Simulation summary

Q: What does DFT-PBEsol give for tetragonal PdO (P42/mmc)?
A: The shear modulus (Hill average) is 34.68 GPa, the Young's modulus (Hill average) is 97.79 GPa, the elastic constant C11 is 235.2 GPa, the elastic constant C12 is 108.4 GPa, the elastic constant C13 is 170.4 GPa and the elastic constant C33 is 343.8 GPa.

Task: estimate the DFT-r2SCAN result for Mg2Zn (Fm-3m).
Answer: electron-phonon coupling constant λ 0.309 and electrons' mean free path at 300 K 18.01 nm